Simulation summary

shorted MIM structure with nickel-terminated NiAl(001) plates and a (001)-oriented P4mm PbTiO3 insulator, 17 cation planes thick, ending in TiO2, CsCl-type NiAl strained to fit the film, abrupt single-domain model by PBEsol on r2SCAN+rVV10 geometries (remark: the same calculation in r2SCAN+rVV10 missed its lab check; carriers spilled into the film in r2SCAN+rVV10, so barriers and fields reflect a pinned band edge, not the interface; includes any change in the interface's bonding) => electron barrier change ΔΦn upon polarization switching (away from the electrode minus toward it) 0.97 eV
beta-Si3N4 in P63/m, O on N's site next to interstitial O, in its lowest form at each charge by hybrid DFT (HSE06) (remark: not checked against measurements) => P_min (q = -1, EF at VBM), lowest principal value of the elastic dipole tensor Pij (P > 0 for expansion) -3.2 eV, P2 (principal elastic dipole components ordered P1 ≤ P2 ≤ P3, positive = expansive), q = -1, EF = E_VBM -0.3 eV, largest elastic dipole eigenvalue at charge -1, Fermi energy at the valence-band maximum (positive if the lattice expands) 12.5 eV
Si(110) surface with each topmost Si atom bonded to one F atom, etch step (*Si)(*SiF)2SiF + MeOH(g) → (*Si)(*SiF)2Si(OCH3) + HF(g) (MeOH replacing F), 1.25 nm² cell by HSE06-D3(BJ)//r2SCAN+rVV10 with a ωB97M-V cluster correction (remark: r2SCAN+rVV10 missed its lab check on barriers) => E(TS) − E(adsorbed reactants) 1.23 eV, ETS (relative to separated reactants) 0.73 eV, reverse barrier from the adsorbed products 0.51 eV, overall energy barrier (largest increase from any state to a subsequent one, including desorption) 1.23 eV
first transition state in the aqueous cleavage of the Si-O bond of SiH(SiH3)2-OH (a cluster model of silicon) by HF2⁻, 3 further explicit waters, etchant at 1 mol/L, associative path; at this point: Si-F forms and 2 H transfers by B3LYP-D4/C-PCM => Si–O distance to the leaving group 1.690 Å, imag. freq. (abs. value) 114 cm-1, r(Si–F, forming) 2.154 Å, attack angle relative to the bond to the leaving group 84 degrees
zincblende ZnTe, Ge_Te, in the growth that favours it most, with chemical potentials relative to the elements of 0 eV for Ge and -1.07 eV for Te by r2SCAN+rVV10 with HSE06 band edges (remark: not checked against measurements) => defect formation energy of the +1 charge state for EF at the valence band edge 1.88 eV, defect formation energy of the 0 charge state for EF at the valence band edge 2.13 eV, defect formation energy of the -2 charge state for EF at the valence band edge 3.98 eV
elementary step CH2* → CH* + H* on Si-terminated MoSi2(10-11) (hexagonal phase) by harmonic transition-state theory on optB88-vdW//rev-vdW-DF2 (remark: the same calculation in rev-vdW-DF2 missed its lab check on barriers) => lg(k_fwd/s⁻¹) at 200 °C 5.3, lg(k_fwd/s⁻¹) at 300 °C 6.7, lg(k_fwd/s⁻¹) at 400 °C 7.6, 300 °C reverse rate constant per site at unit coverages, log10(k/s⁻¹) 7.4
rhombohedral AlF3, Mo_i by DD-RSH-CAM (remark: a lower state may be missing; less sure for a partly filled d or f shell; the host's gap may be too wide; this method missed its lab check) => trap level Et − Ev (-/0) 11.93 eV, trap depth Ec − Et (-/0) 3.58 eV, trap level Et − Ev (3-/-) 13.78 eV, trap depth Ec − Et (3-/-) 1.74 eV
4H-SiC in P63mc, S on C's site, 4H polytype, hexagonal (h) C site, charge +2 by hybrid DFT (HSE06) => smallest eigenvalue of the on-site force-constant matrix of S 20.0 eV/Å², on-site IFC of S (intermediate axis) 20.3 eV/Å², on-site force constant of S along the stiffest direction 20.3 eV/Å²
α-cristobalite SiO2(101) with 4.9 single silanols per nm², reaction O-SiH3* + H2O → O-SiH2(OH)* + H2 (co-reactant's ligand exchange; following O-H* + SiH3(NiPr2) → O-SiH3* + HNiPr2; the grafted Si is bonded to one O of the surface), 1.63 nm² cell by transition-state theory on ωB97M-V//r2SCAN+rVV10 (remark: r2SCAN+rVV10 missed its lab check on barriers) => log k (base 10, s⁻¹) referenced to the adsorbed state, T = 300 °C -1.4, log k (base 10, s⁻¹) referenced to the adsorbed state, T = 400 °C 0.3
calcium-substituted zincblende Al0.75Sc0.25N with a cation-site dopant fraction of 6.25% balanced by vacancies at 2.08% of the nitrogen positions, stress-free, one quasi-random Al33Sc12Ca3N47 cell by DFT (LDA) (remark: not checked against measurements) => a-axis lattice parameter 4.500 Å
bare rutile SnO2(110), ordered monolayer of the thiol C12H26S (R-SH → RS* + H*, R = dodecyl, H* on a surface anion), 4.66 molecules per nm², 2 per cell by optB88-vdW on rev-vdW-DF2 geometries (remark: not checked against measurements; sensitive to the slab's thickness; the slab's gap closes, so charge may pass between its sides) => reaction energy per molecule relative to the uncoated surface and gas-phase molecules (negative = favorable) -2.60 eV
monoclinic β-Ga2O3 (C2/m) with 4.17% of the Ga atoms replaced by Mo (1.6×10²¹ cm⁻³), periodic array of neutral dopants, site beside 6 O, at the undoped r2SCAN lattice, no spin-orbit coupling by TASK on r2SCAN geometries (remark: not checked against measurements) => calculated mean energy of the second-lowest majority-spin impurity band in the gap (above the valence band edge) 2.91 eV, calculated bottom of the second-lowest majority-spin impurity band in the gap (above the valence band edge) 2.86 eV, calculated top of the second-lowest majority-spin impurity band in the gap (above the valence band edge) 2.94 eV, filling of the second-lowest majority-spin impurity band in the gap 100 %, share on Mo of the second-lowest majority-spin impurity band in the gap 79 %, contribution from atoms neighbouring the Mo impurity to the second-lowest-lying majority-spin defect band in the gap 15 %
gaseous InF3(CO), name: carbonyltrifluoroindium by binary-encounter-Bethe (BEB) theory on Hartree-Fock orbitals with an ωB97M-V threshold (remark: not checked against measurements) => total cross section for ionization by electron impact at 15 eV 0.102 Å², total cross section for ionization by electron impact at 20 eV 1.01 Å², total cross section for ionization by electron impact at 30 eV 3.51 Å², total cross section for ionization by electron impact at 50 eV 6.60 Å², total cross section for ionization by electron impact at 70 eV 7.99 Å², total cross section for ionization by electron impact at 100 eV 8.69 Å²
perovskite SrHfO3 with 1 Mg for Hf and 1 O vacancy in 8 formula units, lowest arrangement found, stress-free, space group P1, pseudocubic axes a ≤ b ≤ c by r2SCAN+rVV10 (remark: not checked against measurements; includes local shifts around the defects) => site-averaged Hf polar displacement δa 0.036 Å, mean polar off-centring of hafnium along the b axis 0.013 Å, average polar displacement of Hf along c 0.006 Å, ionic polarization calculated from formal charges 4.3 μC cm⁻²
zircon (ZrSiO4), Va_Si–Va_O center, in its lowest form at each charge by hybrid DFT (HSE06) (remark: not checked against measurements) => Ω_rel for q = -3 with EF at the valence-band maximum 9.5 Å³, relaxation volume in charge state -3 with the Fermi level at the conduction band minimum -3.8 Å³
1T-RhTe2, r2SCAN structure by DFT-PBEsol (remark: without dispersion, so weakly bound layers or chains may lie too far apart) => average carrier speed at the Fermi level 6.80 ×10⁵ m/s